Simulation summary

| compound | symmetry | functional | remark | energy of mixing from NbCu2 and NbAg2 in the P6/mmm structure [meV/atom] |
|---|---|---|---|---|
| hexagonal NbCuAg | P63/mmc | WC | doubtful: it includes the strain energy of another functional's geometry | 28.71 |